First-principles data

Calculations on an O atom (neighbours Zn at 1.96 Å (which has 4 O), Zn at 1.97 Å (4 O), Zn at 2.04 Å (4 O), In at 2.10 Å (6 O)) in amorphous In-Zn-O with In:Zn = 1:3 (defect-free, quenched sample 3, 1 eV broadening, energy scale calibrated to ZnO's measured peak) with r2SCAN with a full core hole (remark: such values missed their lab check; a learned potential made the glass) yield a leading-edge position of the O K-edge XAS at σ<sub>abs</sub> = 0.25 Mb of 531.88 eV, a center of gravity of the O K-edge absorption from 528 to 548 eV of 538.61 eV, a 1st peak energy in O K-XANES (of 3 peaks) of 536.8 eV, an energy position of oxygen K-edge XANES peak 2 of 3 of 539.0 eV and an O K-edge XANES peak position (peak 3 of 3) of 545.0 eV. Calculations on an In atom (bonded to 6 O at 2.09 to 2.29 Å) in InGaZnO<sub>4</sub> (amorphous) (defect-free, quenched sample 2) with r2SCAN with semicore states (remark: such values missed their lab check, which had only other elements; a learned potential made the glass) yield a ¹¹⁵In quadrupolar coupling constant C_Q of 215 MHz. Calculations on the gas-phase dissociative electron attachment e⁻ + Zr(tBu)Cl3 → Zr(tBu)Cl2 + Cl⁻ with r2SCAN-D4//ωB97X-D3(BJ) (remark: not checked against measurements) yield a thermochemical reaction threshold ΔE(0 K) of 1.49 eV. Calculations on cobalt interstitial migration in ZrB<sub>2</sub> in P6/mmm, no. 191 with r2SCAN (remark: not checked against measurements; may not be converged with the cell's size) yield a formation energy of the highest transition state for Co migration, referenced to bulk Co of 7.85 eV. With r2SCAN, we obtain for monoclinic (P21/c) Hf<sub>0.5</sub>Zr<sub>0.5</sub>O<sub>2</sub> with Al on 6.25% and Ce on 3.12% of cation sites and compensating vacancies on 1.56% of O sites (stress-free, one quasi-random Zr15Hf14Al2CeO63 cell) (remark: not checked against measurements) an energy referenced to the polar Pca21 structure of -43.8 meV per formula unit. With optB88-vdW//rev-vdW-DF2, we obtain for the reaction RuO(dmpd)* → RuO* + dmpd* on Ru(10-15) (dmpd: 2,4-dimethylpentadienyl) (remark: this method puts whole depositions too far uphill) a reaction energy relative to isolated adsorbed species, without coadsorbate interactions of -0.74 eV. With collision-limit rate theory on PBE0-D3(BJ)//ωB97X-D3(BJ), we obtain for the gas-phase protolysis NiCl2 + N2H4 → Ni(NH2NH)Cl + HCl (remark: the same calculation in ωB97M-V missed its lab check on rates; no saddle was found, and the real rate may be far lower; a ground state's spin is unsure; the pair may be trapped as a complex) a log10 of an upper limit on the rate constant (cm³ molecule⁻¹ s⁻¹) at 100 °C in the high-pressure limit of -15.7, a log10 of an upper limit on the rate constant (cm³ molecule⁻¹ s⁻¹) at 200 °C in the high-pressure limit of -14.2, a log10 of an upper limit on the rate constant (cm³ molecule⁻¹ s⁻¹) at 300 °C in the high-pressure limit of -13.1 and a log10 of an upper limit on the rate constant (cm³ molecule⁻¹ s⁻¹) at 400 °C in the high-pressure limit of -12.4. With transition-state theory on r2SCAN+rVV10, we obtain for the reaction SiCl4(g) → SiCl3* + Cl* (dissociative adsorption) at the two atoms of one dimer (bare Si and bare Si) on otherwise Cl-passivated Si(001)-(2 × 1) surface (2.36 nm² cell) (remark: this method missed its lab check on barriers) a log10 of the reaction rate per free site (s⁻¹) from the gas phase at 1 Torr and 400 °C of 0.1, a log10 of the reaction rate per free site (s⁻¹) from the gas phase at 1 Torr and 600 °C of 0.4, a log10 of the reaction rate per free site (s⁻¹) from the gas phase at 1 Torr and 800 °C of 0.7, a log10 of the reaction rate per free site (s⁻¹) from the gas phase at 1 Torr and 1000 °C of 0.9, a log10(k/s⁻¹) from the adsorbed state at 400 °C of 7.7 and a log10(k/s⁻¹) from the adsorbed state at 600 °C of 8.7.